Within r2SCAN on HSE06 geometries, S on P's site next to a vacancy of Ga in zinc-blende GaP in F-43m (charge 0, spin 1, about C3v symmetry, nucleus: P with 4 Ga at 2.36 to 2.37 Å, 3.91 Å from the atom with the most spin, mean of 3 alike) (remark: the isotropic part lacks core polarization) is found to have an isotropic ³¹P hyperfine coupling a of 13.6 MHz and an axial ³¹P hyperfine coupling b (A∥ = a + 2b) of 6.60 MHz.
Within DD-PBE0 on HSE06 geometries, a sulfur–magnesium defect pair (S_O–Mg_Hf) in monoclinic HfO2 (charge +1, spin 1/2, on the O site with 3 Hf at a mean 2.08 Å, about C1 symmetry, nucleus: Mg with 6 O at 2.00 to 2.47 Å and 1 S at 2.43 Å, part of the defect, 2.43 Å from the atom with the most spin) (remark: this charge is never the stable one; the isotropic part lacks core polarization) is found to have an isotropic ²⁵Mg hyperfine coupling a of 1.14 MHz and an axial ²⁵Mg hyperfine coupling b (A∥ = a + 2b) of -0.17 MHz.
Vanadium substituting for silicon complexed with scandium substituting for silicon in 4H-SiC (Si(k) and Si(k) sites, total magnetization 1 μ_B (q = +1) and 0 μ_B (q = 0), metastable structure at q = 0) was studied in r2SCAN + one-dimensional multiphonon theory with HSE06 coupling (remark: one charge would lose its carrier to a band; such values missed their lab check badly, and real capture can be far faster), where its direct multiphonon capture cross-section at 300 K (hole capture at charge 0) equals 5.1e-18 cm².
the reaction Ni(Me-amd)2* → Ni(CH3NC(CH3)NCH2)(Me-amd)* + H* on Ni/Si-terminated NiSi(111) precovered with 2.6 Si per nm² (1.54 nm² cell, Me-amd: N,N'-dimethylacetamidinate) was studied in rev-vdW-DF2 (remark: this method missed its lab check on clean surfaces' barriers; the saddle has no imaginary mode on a rigid slab; DFT didn't follow the whole path; it binds differently on the clean surface), where its energy of the transition state less that on the clean surface, both relative to the gas equals 2.17 eV.
Within DFT (PBEsol), the band of the symmetric Si-C stretch of CH3 bonded to Si (one mode per cell) at the reacting site after the step SiMe3(NMe2) → SiMe3* + NMe2* on clean InAs(110) (cell area 1.6 nm²) (remark: the product may have lower forms) is found to have a mean length of the stretching bonds of 1.872 Å.
Within HSE06-D3(BJ)//r2SCAN+rVV10 with a CCSD(T) cluster correction, the etch step (*O)3SiF + HF(g) → (*O)2SiF2 + *OH (HF breaking the Si-O back bond) on α-quartz SiO2(10-10) with 7.6 vicinal silanols per nm² (1.31 nm² cell) (remark: r2SCAN+rVV10 missed its lab check on barriers; a lower path may exist) is found to have an activation barrier (from the adsorbed state) of 2.05 eV, a transition-state energy (relative to the separated reactants) of 1.41 eV and a reverse barrier of 1.71 eV.
Within r2SCAN meta-GGA, W on Hf's site next to Y on Hf's site in HfZrO4 in Pc (polar orthorhombic phase, Hf and Zr in alternate (001) planes, charge +1, atom: O with 1 W at 1.82 Å, 1 Zr at 2.36 Å and 1 Y at 2.40 Å, 1.8 Å from the defect) is found to have a Bader charge of O (ground state) of -1.12 e and a change in the Bader charge of O (from the perfect crystal) of 0.20 e.
the aqueous cleavage of the In-O bond of In(OH)2(H2O)-OZn(OH)(H2O)2 (a cluster model of an oxide of In, Ga, Zn or Sn, such as IGZO or ITO) by acid hydrolysis with H3O⁺ (microsolvated by 3 additional H2O, c(etchant) = 1 mol/L, bond hydrolysis) was studied in PBE0-D3(BJ)/SMD//B3LYP-D4 (remark: this method missed its lab check; the change with temperature is unreliable; the metal has fewer neighbors than in many solids, so may react far more easily than its film; the metal may hold too few waters; ωB97M-V's barriers on metals are below measured ones; forms with a further bridge, which can be much lower, were left out), where its log10 of the Eyring rate per bond in s⁻¹ (80 °C, 1 mol/L of etchant) equals 8.1 and its log10 of the Eyring rate per bond in s⁻¹ (160 °C, 1 mol/L of etchant) equals 8.7.
Cr-doped rocksalt GaN with 4.17% of the cation sites substituted (relaxed lattice parameters and positions (zero stress), one Ga46Cr2N48 SQS, no configurational averaging) was studied in r2SCAN+rVV10, where its mean Bader charge of Ga equals 1.76 e, its mean Bader charge of Cr equals 1.63 e and its mean Bader charge of N equals -1.76 e.
Within HSE06 hybrid DFT, osmium substituting for gallium (Os_Ga) in ZB GaAs (charge 0, spin 1/2, about C3v symmetry, nucleus: Ga with 4 As at 2.45 to 2.46 Å, 4.09 Å from the atom with the most spin, mean of 3 alike) (remark: sensitive to the k-mesh) is found to have a net spin on the atom (in its Voronoi cell) of 0.036 electrons, a net s spin on the atom (in its PAW sphere) of 0.014 electrons, a net p spin on the atom (in its PAW sphere) of 0.017 electrons and a net d spin on the atom (in its PAW sphere) of 0.003 electrons.
iridium silicide (IrSi) in Pnma, No. 62 (structure type MnP, b < a < c, shear plane (100), shear direction [010], all other σ_ij = 0) was studied in r2SCAN meta-GGA, where its strain energy (at 1.4% shear strain) equals 0.9 meV/atom, its strain energy (at 3.5% shear strain) equals 5.5 meV/atom, its strain energy (at 7% shear strain) equals 20.9 meV/atom, its strain energy (at 10.5% shear strain) equals 43.2 meV/atom, its strain energy (at 12.2% shear strain) equals 55.5 meV/atom and its strain energy (at 14% shear strain) equals 68.1 meV/atom.
The ligand transfer F* + B(CH3)3 → CH3* + BF(CH3)2, which hands CH3 to a top In atom (originally bonded to 6 F) on (01-12)-oriented InF3 surface (1.17 nm² surface cell) was studied in ωB97M-V//r2SCAN+rVV10 (remark: r2SCAN+rVV10 missed its lab check on barriers; a more strongly bound state lies off this path), where its overall barrier (largest rise from any state to a later one, desorption included) equals 0.74 eV.